DFT results

We ran r2SCAN on cubic (zinc blende) AlN with 4.17% cation substitution by Si and 4.17% anion substitution by C (relaxed lattice parameters and positions (zero stress), one Al46Si2C2N46 SQS, no configurational averaging) (remark: not checked against measurements) and found that its energy relative to the wurtzite phase is 47.2 meV per formula unit.
When a shorted capacitor of tetragonal (P4mm) PbZr0.5Ti0.5O3 (001) between Cr(001) electrodes (16 cation planes thick, ending in (Zr,Ti)O2 below and PbO above, ordered alloy, bcc Cr strained to fit the film, abrupt single-domain model, polarized away from the top interface, planes counted from the interface that the polarization points away from) is calculated with r2SCAN+rVV10 (remark: not checked against measurements), the out-of-plane polar cation-anion offset in cation plane 1 is 0.54 Å, the out-of-plane polar cation-anion offset in cation plane 2 is 0.36 Å, the out-of-plane polar cation-anion offset in cation plane 3 is 0.48 Å, the out-of-plane polar cation-anion offset in cation plane 4 is 0.36 Å, the out-of-plane polar cation-anion offset in cation plane 5 is 0.48 Å and the out-of-plane polar cation-anion offset in cation plane 6 is 0.36 Å.
We ran r2SCAN molecular dynamics on the recoil ejection of HfCl from the surface of a-HfO2 with OH at 6.7 per nm², then chlorine-substituted (Cl for OH, 0.8 per nm²) (outward momentum normal to the surface imparted to the entire HfCl moiety, attached via 6 Hf–O bonds with its Hf lying 2.19 Å beneath the topmost atom, 1.19 nm² simulation cell, 0 K) (remark: not checked against measurements; it probably comes clear as an ion, and the cost of making it neutral is counted; may be off, as the trajectory didn't conserve energy well; it passes close to another atom; a learned potential made the glass; the threshold for a recoil of one of its atoms alone could be quite different) and found that its threshold recoil energy (at which the Hf leaves as HfCl(OH)4) is 14.7 eV.
When an N atom (in C9H17N2Zr; bonded to 2 C and Zr; one of 2 alike) of the adsorbed product of the step Si-H* + ZrCp(NMe2)3 → Si-Zr(C5H5)(NMe2)2* + HNMe2 on Si0.5Ge0.5(100)-(2×1) slab whose dimer atoms each carry one H (adsorbed at a surface density of 0.82 × 10¹⁴ per cm²) is calculated with r2SCAN+rVV10 (remark: one random arrangement of the alloy; the product may have lower forms), the bond length N-C is 1.45 Å, the bond length N-Zr is 2.04 Å and the height above the adsorbate-free surface's top heavy atom is 3.3 Å.
When a P-3m1 hexagonal La2O3 (11-20) film, free-standing, 8 cation layers (Miller indices referred to a 3.9 × 3.9 × 6.1 Å cell, 2 HF adsorbed per 41 Å² surface cell on each side) is calculated with r2SCAN+rVV10 (remark: not checked against measurements), the surface stress along the cell's 6.08 Å edge (positive if tensile) is -0.13 N/m, the surface stress perpendicular to the cell's 6.08 Å edge (positive if tensile) is 2.05 N/m and the magnitude of the shear surface stress along the cell's 6.08 Å edge is 0.11 N/m.
We ran PBEsol at r2SCAN's lattice on a Ti–N defect pair (TiIn–NO) in bixbyite In2O3 (Ia-3) (charge 0, C1 symmetry, local vibrational mode: the 3rd highest of 3, mostly of atoms other than the defect's N, in a phonon gap) (remark: its lab check passed, but had no case like this; the structure may be metastable in r2SCAN; may lie within the host's longitudinal optical band) and found that its harmonic wavenumber is 257 cm-1.
When an O atom (bonded to 2 In and 1 Ga; 2.77 Å from the defect) at an O vacancy holding one H (charge +1; as H on metal; the missing O was bonded to 1 In and 2 Ga; nearest metals Ga at 1.6 Å, In at 2.1 Å, Ga at 2.1 Å, In at 3.5 Å and Ga at 3.7 Å) in amorphous indium-gallium oxide (1:1 In:Ga) is calculated with LAK on r2SCAN geometries (remark: such values missed their lab check; a learned potential made the glass), the quadrupole coupling C_Q of ¹⁷O is 5.17 MHz.
We ran rev-vdW-DF2 on the band of the bend of CH bonded to two C and Ir (mixed with the bend of CH bonded to two C and Pt; the 2nd highest in wavenumber of 6 such; one mode per cell) at the reacting site after the step Pt(MeCp)Me3 → Pt(MeCp)Me2* + Me* on Ir(111) (clean) (cell area 1.0 nm²) (remark: not checked against measurements; other bonds also changed, which the equation doesn't show; the product may have lower forms) and found that its infrared intensity (per cell, field normal to the surface) is 0.1 km/mol.
When the gas-phase dissociation YCp2H → YCpH + Cp is calculated with B2GP-PLYP-D3(BJ)//ωB97X-D3(BJ) (remark: not checked against measurements), the bond dissociation energy at 0 K is 4.78 eV.
When the band of the skeletal bend at N bonded to two C and Ge (mixed with the skeletal bend at Ge bonded to three Ge and N; one mode per cell) at the reacting site after the step Hf(NEtMe)4 → Hf(NEtMe)3* + NEtMe* on clean Ge(100)-p(2×2) with buckled dimers (cell area 1.3 nm²) is calculated with PBEsol (remark: not checked against measurements; another conformer than in r2SCAN+rVV10; the product may have lower forms), the infrared intensity (per cell, field normal to the surface) is 0.0 km/mol.
When the band of the O-H stretch of hydrogen-bonded OH bonded to two Zr (the lower in wavenumber of 2 such; one mode per cell) at the reacting site after the step O-H* + MoO2Cl2 → O-MoO2Cl* + HCl on hydroxylated (001) surface of monoclinic ZrO2 with 7.5 bridging OH groups per nm² (cell area 1.1 nm²) is calculated with r2SCAN+rVV10 (remark: such values missed their lab check in r2SCAN+rVV10; the product may have lower forms), the harmonic wavenumber is 3196 cm-1 and the harmonic wavenumber with D in place of H is 2329 cm-1.
We ran RPBE on r2SCAN geometries on Ir dissolved in MoP (molybdenum phosphide) (P-6m2) (chemical potentials bounded by the elemental phases or spontaneous vacancy formation, competing compounds not considered) (remark: not checked against measurements) and found that its equilibrium activation energy of diffusion as an interstitial, from its most stable site (Mo-rich) is 5.48 eV and its equilibrium activation energy of diffusion as an interstitial, from its most stable site (P-rich) is 6.73 eV.
When the band of the O-H stretch of weakly hydrogen-bonded OH bonded to Ga (one mode per cell) at the reacting site after the step O-ZrCl3* + H2O → O-ZrCl2(OH)* + HCl (earlier: ZrCl4 binds at O-H and loses Cl as HCl) on amorphous InGaZnO4 slab bearing 6.9 OH per square nanometer of surface (cell area 1.2 nm²) is calculated with rev-vdW-DF2 (remark: such values missed their lab check in r2SCAN+rVV10; one small patch, and a learned potential made the glass; other bonds also changed, which the equation doesn't show; the product may have lower forms), the harmonic wavenumber is 3595 cm-1.
When an O atom (bonded to 3 In; 3.01 Å from the defect) at an O vacancy (charge +2; the missing O was bonded to 3 In; nearest metals In at 2.0 Å, In at 2.3 Å, Zn at 3.3 Å, In at 3.3 Å and In at 3.6 Å) in amorphous indium-zinc oxide (2:1 In:Zn) is calculated with r2SCAN (remark: not checked against measurements; a learned potential made the glass; the structure isn't a minimum in HSE06; includes a lasting rearrangement of the glass; without the cell's charged background, about 0.2 eV higher per unit of positive charge; with the core hole its sign may differ), the initial-state O 1s binding-energy shift (relative to its element's mean in the defect-free film) is 0.41 eV and the initial-state O 1s binding-energy shift (relative to the same atom without the defect) is 0.31 eV.
When the recoil ejection of F from the surface of initially bare cubic TaN(100), then modified (added F: 7.8 per nm²) (T = 0 K, cell area A = 0.77 nm², outward recoil ⊥ surface, outermost F bound to 1 surface Ta) is calculated with r2SCAN, the length of its F-Ta bond to the surface (before the kick) is 1.89 Å, the Bader charge of the kicked F (before the kick) is -0.63 e and the mean Bader charge of the Ta bonded to it (before the kick) is 2.33 e.
When Ni(CH2CHCH2)2(ads) → Ni(CH2CHCH2)(CH2CCH2)(ads) + H(ads) on NiSi2(111) (Si termination, Ni precoverage 15.6 nm⁻²) (surface cell area 1.15 nm²) is calculated with RPBE//rev-vdW-DF2 (remark: it binds differently on the clean surface), the energy of the transition state less that on the clean surface, both relative to the gas is 0.45 eV.
When the gas-phase ion-pair formation e⁻ + CoCp(C2Me2)(CO) → CoCp(CO)⁻ + MeC≡CMe⁺ + e⁻ (C2Me2: 2-butyne) is calculated with B2GP-PLYP-D3(BJ)//ωB97X-D3(BJ) (remark: not checked against measurements; the double hybrid and the other functionals disagree), the thermochemical threshold energy at 0 K is 10.86 eV.
When the abstraction saddle point of the gas-phase reaction RuCl2(CO)3 + CH3 → RuCl(CO)3 + CH3Cl (on the doublet potential energy surface) is calculated with ωB97X-V, the Ru-Cl distance (breaking bond) is 2.41 Å, the Ru-Cl Mayer bond order (breaking bond) is 0.60, the C-Cl distance (forming bond) is 2.12 Å and the C-Cl Mayer bond order (forming bond) is 0.56.
We ran PBEsol ΔSCF on r2SCAN+rVV10 geometries on a surface Ga atom (bonded to 2 As, and to F of the adsorbate; 0.3 Å below the adsorbate-free surface's top heavy atom) beside reacted NF3 (split into FN (on As and Ga) and 2 × F (on Ga)) on bare GaAs(110) (coverage 0.74 per nm²) (remark: its lab check passed, but had no case like this; its calibration, in a metal, may not carry over; other products may be lower) and found that its core-level Ga 2p3/2 binding energy (from the vacuum level of the adsorbate-free surface, calibrated to one measured line) is 1121.97 eV.
We ran HSE06 on r2SCAN geometries on an O atom (bonded to 2 In, 1 Ga and 1 Zn; 3.98 Å from the defect) at interstitial H (charge -1; as a hydroxyl; nearest metals Zn at 2.2 Å, In at 2.4 Å, In at 2.6 Å, Zn at 2.7 Å and Zn at 2.8 Å) in amorphous In-Ga-Zn oxide (In:Ga:Zn = 2:1:3) (remark: such values missed their lab check; a learned potential made the glass; it may ionize in a larger cell; metals trap two of the electrons, and in HSE06 such forms are almost never as stable as charge +1) and found that its quadrupole coupling C_Q of ¹⁷O is 3.41 MHz.
When Y on Ge's site in alpha-quartz GeO2 (P3121) (charge 0, spin 1/2, about C1 symmetry, nucleus: Ge with 4 O at 1.73 to 1.81 Å, 1.81 Å from the atom with the most spin) is calculated with PBEsol on HSE06 geometries (remark: a lower, rearranged state exists), the quadrupole coupling eQVzz/h of ⁷³Ge is -12.5 MHz and the net spin on the atom (in its Voronoi cell) is -0.007 electrons.
We ran RPBE//rev-vdW-DF2 on SiH3Cl* → SiH2Cl* + H* on the Si-terminated NbSi2(10-12) surface with 3.9 N(CH3)2/nm² preadsorbed (surface cell area 1.53 nm²) (remark: not checked against measurements; an adsorbed state may be short-lived) and found that its reaction energy (each species adsorbed separately) is -0.08 eV.
We ran PBEsol on the band of the torsion of OH bonded to Si (one mode per cell) at the reacting site after the step Mg-O-H* + Hf(NMe2)4 → Mg-O-Hf(NMe2)3* + HNMe2 (earlier: MgCp2 binds at O-H and loses Cp as CpH, then H2O replaces the grafted group's Cp with OH, releasing CpH) on α-cristobalite SiO2(101) with 4.9 single silanols per nm² (1.6 nm² cell) (remark: such values missed their lab check in r2SCAN+rVV10; the product may have lower forms) and found that its harmonic wavenumber is 997 cm-1.
When Sb at the Σ9 (221)[1-10] symmetric tilt grain boundary in bcc Mo (substituting for Mo 0.8 Å from the boundary plane, one solute atom per 0.89 nm²) is calculated with r2SCAN (remark: this method missed its lab check), the segregation energy from a substitutional site in bulk Mo (negative if bound) is -0.90 eV.
We ran ωB97M-V//r2SCAN+rVV10 on the reaction Sc(CH3COO)* + CH3COOH(g) → Sc(CH3COO)2* + H* (on O) at a top Sc atom (originally bonded to 5 O) on (111)-oriented bixbyite Sc2O3 with a clean surface (1.67 nm² surface cell) (remark: not checked against measurements; a state may be metastable) and found that its reaction energy of the ligand's uptake is -2.26 eV.
When C atoms randomly occupying interstitial sites in CoAl intermetallic (Pm-3m) (defect-to-lattice-site ratio 6.1:100, initial spin moments aligned parallel) is calculated with PBEsol (remark: not fully relaxed), the mean size of an atom's magnetic moment is 0.14 μB and the largest size of an atom's magnetic moment is 0.70 μB.
When the reaction O-H* + CoCp(CO)2 → O-Co(CO)2* + CpH (first ligand exchange) on α-phase Al2O3(0001) surface after hydroxylation, with an areal density of bridging OH of 15.3 nm⁻² (1.37 nm² surface cell) is calculated with r2SCAN+rVV10 (remark: not checked against measurements), the adsorption energy before reaction (negative if bound) is -0.82 eV and the reaction energy (from the separated reactants to the adsorbed products, before desorption) is 1.68 eV.
We ran r2SCAN on rescaled PBEsol geometries on a freestanding 1.13-nm-thick (111)-oriented thin film of Pt (Fm-3m) (slab of 5 atomic layers, ordered O adlayer (7.5 atoms/nm²) on the top surface, 300 K, transport along [10-1]) (remark: not checked against measurements) and found that its ballistic conductance per width is 15.7 G₀/nm, its ballistic conductance per cross-sectional area is 1.07 ×10¹⁵ S/m², its ratio to the bulk's ballistic conductance per area is 0.527, its ratio to the bulk's conductivity (at the same constant relaxation time) is 0.300 and its ratio to the clean film's ballistic conductance (along the same crystal direction) is 0.579.
We ran HSE06 on r2SCAN geometries on an O atom (bonded to 2 In and 2 Zn; 2.53 Å from the defect) at an O vacancy holding one H (charge -1; as H on metal; the missing O was bonded to 1 In and 3 Zn; nearest metals In at 1.5 Å, Zn at 1.8 Å, Zn at 1.9 Å, Zn at 2.2 Å and In at 3.3 Å) in amorphous indium-zinc oxide (1:3 In:Zn) (remark: such values missed their lab check; a learned potential made the glass; it may ionize in a larger cell; metals trap two of the electrons, and in HSE06 such forms are almost never as stable as charge +1) and found that its quadrupole coupling C_Q of ¹⁷O is -2.15 MHz.
When adsorbed HCOOH on Ru(0001) with preadsorbed CH2CHCHCH2 at 2.0 per nm² (surface cell area 1.02 nm²) is calculated with optB88-vdW//rev-vdW-DF2 (remark: the same calculation in rev-vdW-DF2 missed its lab check on clean surfaces), the adsorption energy (negative if bound) is -0.95 eV and the change in adsorption energy from the clean surface (positive if weaker) is -0.09 eV.
When silicon substituting for tin in a free-standing black-phosphorus-like puckered SnS monolayer is calculated with rev-vdW-DF2 (remark: the same atoms are lower as another defect; a lower bound, as the guest's own compounds aren't counted; not checked against measurements), the formation energy when neutral (Sn-rich, with Si from diamond-structure Si) is 0.85 eV and the formation energy when neutral (S-rich, with Si from diamond-structure Si) is 0.01 eV.
When ZnO in the P63mc structure containing 5.9×10²⁰ cadmium impurities per cubic centimeter on 1.39% of the zinc lattice positions (neutral dopants in a periodic supercell, undoped r2SCAN lattice parameters, without SOC) is calculated with TASK on r2SCAN geometries (remark: not checked against measurements), the dopant scattering potential for electrons (rms matrix element times cell volume, between states 0.40 Å⁻¹ apart and 0.54 eV from the band edge) is 51 eV Å³.